monoclinic Sc2SiTe5 in P2/m | r²SCAN+rVV10 | volume: 30.4 Å³/atom
monoclinic Ti4Te5 in C2/m | r²SCAN+rVV10 | volume: 24.8 Å³/atom
rhombohedral Al2C in R-3m, ISPIN = 1 | r²SCAN | volume: 13.2 Å³/atom
orthorhombic CsNa2LaBi2 in Pbcm | r²SCAN | volume: 42.1 Å³/atom